Formula  Space group  System  Theory  Remark  Result
gas-phase dissociative electron attachment e⁻ + [AlMe2(OiPr)]2 → AlMe2(OiPr)⁻ + AlMe2(OiPr)  -  -  ωB97M-V//ωB97X-D3(BJ)  not checked against measurements  thermochemical threshold energy at 0 K 2.79 eV
an α-In2Se3-type monolayer of Ga2S3  -  at +2% biaxial strain, relaxed from a polar start, fourfold metal below and sixfold above  GGA-PBEsol  not checked against measurements  lattice constant 3.658 Å; thickness between its outer atomic planes 5.84 Å; height of the middle anion above the metals' mean 0.344 Å; out-of-plane 2D polarization (positive upward) -12.63 pC/m; electrostatic potential step (vacuum above minus below) -1.426 V; mean in-plane 2D stress (positive if tensile) 2.71 N/m
one W atom on free-standing monolayer h-BN with a six-atom hole (one ring)  -  -  HSE06+rVV10 on r2SCAN+rVV10 geometries  the same calculation in r2SCAN+rVV10 missed its lab check  binding energy (at its deepest site, against the free atom, positive if bound) 6.68 eV; energy relative to an adatom on the pristine sheet (at its deepest site) -6.35 eV
a-InGaZnO4  -  O atom (bonded to 2 In and 2 Zn; 3.42 Å from the defect) at interstitial H (charge -1; as H on metal; nearest metals Ga at 1.6 Å, Ga at 2.1 Å, Zn at 3.3 Å, In at 3.3 Å and Ga at 3.3 Å)  r²SCAN  not checked against measurements; a learned potential made the glass; usually not the lowest form at this charge; without the cell's charged background, about 0.2 eV higher per unit of positive charge; with the core hole its sign may differ  initial-state O 1s binding-energy shift (relative to its element's mean in the defect-free film) -0.46 eV; initial-state O 1s binding-energy shift (relative to the same atom without the defect) 0.00 eV
otherwise hydrogen-covered (000-1) face of 4H-SiC with bilayer steps  -  reaction SiHCl3(g) → SiCl3* + H* (dissociative adsorption; SiCl3 goes to the C atom and H to the Si atom) at an atom of a step's edge and a top atom bonded to it (bare Si and bare C), 2.62 nm² cell  r2SCAN+rVV10  -  Si-C distance at the transition state (a bond that the reaction forms) 2.63 Å; H-Si distance at the transition state (a bond that the reaction forms) 2.66 Å; Si-H distance at the transition state (a bond that the reaction breaks) 1.47 Å; lower bound on the transition state's imaginary frequency 84 cm-1
clean InP(110)  -  reaction SiH4(g) → SiH3* + H* (dissociative adsorption; SiH3 goes to the P atom and H to the In atom) at two bonded surface atoms (bare In and bare P), 1.47 nm² cell  r2SCAN+rVV10  this method missed its lab check on barriers  activation barrier (from the adsorbed state) 1.21 eV; transition-state energy (relative to the separated reactants) 0.85 eV; reverse barrier 1.59 eV; overall barrier (largest rise from any state to a later one) 1.21 eV
interstitial H near the interface of amorphous SiO2 on amorphous InGaZnO4  -  1.0 Å into the amorphous InGaZnO4 from interface 1, bonded to 1 O at charge +1, bonded to 2 Ga at charge -1  HSE  one site in one model; a metastable level; the glass itself may hold the carrier; this method missed its lab check  transition level above valence band of amorphous InGaZnO4 (0/-1) 1.68 eV; transition level below conduction band of amorphous InGaZnO4 (0/-1) 0.95 eV; transition level above valence band of amorphous SiO2 (0/-1) 2.05 eV; transition level below conduction band of amorphous SiO2 (0/-1) 5.42 eV
α-cristobalite SiO2(101) with 4.9 single silanols per nm²  -  etch step (*O)3Ti(OH) + HF(g) + H2O(g) → (*O)3TiF + H2O(g) + H2O(g) (HF replacing OH, with H2O as the proton's relay; Ti in place of the reacting Si atom), 1.63 nm² cell  r2SCAN+rVV10  the saddle covers only a later part of the step  zero-point correction to the activation barrier (from the start of the path) -0.03 eV; zero-point correction to the transition-state energy (relative to the separated reactants) 0.24 eV
YCo2Si2  I4/mmm  r2SCAN structure  GGA-PBEsol  -  product ρλ of resistivity and mean free path (constant mean free path, along a) 16.0 ×10⁻¹⁶ Ω m²; product ρλ of resistivity and mean free path (constant mean free path, along c) 10.8 ×10⁻¹⁶ Ω m²; product ρλ of resistivity and mean free path (constant mean free path, from the conductivity's mean over directions) 13.8 ×10⁻¹⁶ Ω m²
alpha-Ga2O3  R-3c  Ge on Ga's site, charge +1, no free-carrier scattering, 1e20 defects/cm³  r2SCAN + T-matrix and Boltzmann transport  this method missed its lab check on dopants that give free carriers; the defect's scattering is probably a little low  mean phonon-defect scattering rate (1.5 THz) 0.066 ns⁻¹; mean phonon-defect scattering rate (2 THz) 0.31 ns⁻¹; mean phonon-defect scattering rate (3 THz) 3.6 ns⁻¹; mean phonon-defect scattering rate (4 THz) 22 ns⁻¹; mean phonon-defect scattering rate (6 THz) 13 ns⁻¹; mean phonon-defect scattering rate (8 THz) 35 ns⁻¹
BAs  F-43m  30° Shockley partial, Burgers vector 1/6⟨112⟩, line along ⟨110⟩, glide plane (111), core structure: shuffle set, without the glide set's core column, dipole array with cores 16 Å apart  r²SCAN  not checked against measurements  core energy (core radius b, mean of the As and B cores) 0.823 eV/Å; line energy (core, elastic and stacking fault parts, mean of the As and B cores) 1.307 eV/Å; prelogarithmic elastic factor 0.262 eV/Å; excess volume per unit length (mean of the As and B cores) 3.2 Å³/Å
neutral complex [WO2(H3SiO4)2(H2O)2] in water  -  distorted octahedral, singlet, ligand bound by 2 O, protonated at O ×6; ligand, in any protonation state: silicate  B3LYP-D4/C-PCM with no outer waters  -  bond length from W to the ligand's O 1.937 Å; bond length from W to oxo 1.733 Å; shortest bond length from W to water 2.335 Å; longest bond length from W to water 2.340 Å
YGe3  Cmcm  r2SCAN structure, axes c < a < b  r2SCAN with spin–orbit coupling + Boltzmann transport with a constant mean free path  not checked against measurements  transverse orbital magnetoresistance Δρ/ρ (averaged over three axes, with field times mean free path at 100 T nm) 3.1 %; transverse orbital magnetoresistance Δρ/ρ (averaged over three axes, with field times mean free path at 1000 T nm) 62 %; longitudinal orbital magnetoresistance Δρ/ρ (averaged over three axes, with field times mean free path at 100 T nm) 1.6 %; longitudinal orbital magnetoresistance Δρ/ρ (averaged over three axes, with field times mean free path at 1000 T nm) 29 %
product complex of the gas-phase reaction HN(CH3)2 + Si(OH)3(Si(OH)3) → SiH(OH)3 + Si(OH)3(N(CH3)2)  -  singlet; second reactant: a molecular model of an oxygen vacancy, which is an Si-Si bond; surface modeled: silica  ωB97X-D3(BJ)  -  H-N distance (bond that the reaction breaks) 2.86 Å; H-N Mayer bond order (bond that the reaction breaks) 0.00; Si-Si distance (bond that the reaction breaks) 3.86 Å; Si-Si Mayer bond order (bond that the reaction breaks) 0.00; H-Si distance (bond that the reaction forms) 1.47 Å; H-Si Mayer bond order (bond that the reaction forms) 0.95
Ni(PF3)4 surface species on NiSi(010) with Ni and Si in the outermost layer (axis lengths b < a < c)  -  -  optB88-vdW//rev-vdW-DF2  the same calculation in rev-vdW-DF2 missed its lab check on binding energies; the surface itself rearranges  harmonic free energy of adsorption at 10 Pa (200 °C) 0.80 eV; harmonic free energy of adsorption at 10 Pa (300 °C) 1.07 eV; harmonic free energy of adsorption at 10 Pa (400 °C) 1.34 eV
gaseous ZrHF3  -  name: trifluorohydridozirconium  ωB97M-V//ωB97X-D3(BJ)  -  change in the cation's energy on relaxing from the neutral's geometry -0.92 eV
In-Ga-Zn oxide (amorphous, 3:1:2 metal atomic ratio)  -  O atom (bonded to 1 Ga and 3 Zn; 3.48 Å from the defect) at interstitial H (charge -1; as a hydroxyl; nearest metals Ga at 2.3 Å, In at 2.7 Å, In at 2.7 Å, Zn at 3.1 Å and In at 3.2 Å)  r²SCAN  not checked against measurements; a learned potential made the glass; metals trap two of the electrons, and in HSE06 such forms are almost never as stable as charge +1; includes a lasting rearrangement of the glass; without the cell's charged background, about 0.2 eV higher per unit of positive charge; with the core hole its sign may differ  initial-state O 1s binding-energy shift (relative to its element's mean in the defect-free film) 0.08 eV; initial-state O 1s binding-energy shift (relative to the same atom without the defect) 0.29 eV
gaseous BMe2Cl  -  name: chlorodimethylborane  B2GP-PLYP-D3(BJ)//ωB97X-D3(BJ)  not checked against measurements; the ion is at best metastable  adiabatic electron affinity -0.45 eV; anion vertical detachment energy 0.37 eV
amorphous SiCN:H dielectric whose H atomic fraction is 39% (represented by Si36N22C28H54)  -  reaction Si-N + H2S → Si-SH + H-N of one molecule with one Si-N bond, at one 1.81 Å bond picked as typical, with the attacked Si bonded to 1 H, 1 N and 2 C, and the leaving N to 3 Si at angles of 109° and 123° to the bond, in the product  r2SCAN+rVV10  the glass is a bond-switching model  Bader charge of the attacked Si 2.66 e; Bader charge of the leaving N -1.92 e; Bader charge of the molecule's S -0.64 e; Bader charge of the transferred H 0.40 e
SiO2 on Si0.75Ge0.25(110) pseudomorphic to Si  -  Si dangling bond (backed by three Si, a centre of the Pb family) near the interface, 0.7 Å into the Si0.75Ge0.25 from interface 2, total charge +1, reaction: Si-H + H on an anion → bare Si + H2  HSE06 + transition-state theory with a kT/h prefactor  one path at one site in one model; the H2 is bound to the site; an end point may not be fully relaxed; this method missed its lab check  log10 of the zero-point-corrected forward rate per second (at 125 °C) 7.9; log10 of the zero-point-corrected forward rate per second (at 400 °C) 10.2
metallic silver (Ag)  Fm-3m  in tension along [110], other stresses relaxed  RPBE  -  true tensile stress (at 10% tensile strain) 1.99 GPa
elemental rhodium (Rh)  Fm-3m  adsorbed O* on the (111) facet, unreconstructed, with the B step (close-packed, with a triangular microfacet), on the vicinal (332) surface with terraces 12.3 Å wide, one O per 8.0 Å of step, with O at the step, in an fcc hollow, bonded to 2 Rh of the terrace and 1 Rh of the step's foot  GGA-PBEsol  not checked against measurements; on a coarse k-mesh; may be a saddle  energy above its best site at the step 0.58 eV
monoclinic hafnium(IV) oxide  -  defect pair of oxygen-site nitrogen and an oxygen monovacancy, charge 0, spin 1/2, on the O site with 4 Hf at a mean 2.20 Å and the O site with 3 Hf at a mean 2.08 Å, about C1 symmetry, nucleus: Hf with 7 O at 2.05 to 2.25 Å, 3.37 Å from the atom with the most spin  HSE  hardly checked against measurements for such a metal; the orbital term is left out, and may be large; the isotropic part lacks core polarization  principal ¹⁷⁷Hf hyperfine value (smallest in size) 16.5 MHz; principal ¹⁷⁷Hf hyperfine value (middle in size) 17.1 MHz; principal ¹⁷⁷Hf hyperfine value (largest in size) 18.1 MHz
bare W(110)  -  reaction MoO2Cl2 → MoO2Cl* + Cl* at a full inhibitor layer of dichlorodimethylsilane (bound by SiMe2Cl2 → SiC2H6* + 2 Cl*; 2.0 per nm²), 1.48 nm² cell, gas at 10 Pa  transition-state theory on optB88-vdW//r2SCAN+rVV10  not checked against measurements; the inhibitors move aside, over an unknown barrier; with estimated vibrations  log10 of the net rate per site in s⁻¹, ignoring competing reactions (250 °C) 4.2; log10 of the net rate per site in s⁻¹, ignoring competing reactions (400 °C) 3.9; log10 of the net rate per site in s⁻¹, ignoring competing reactions (550 °C) 3.5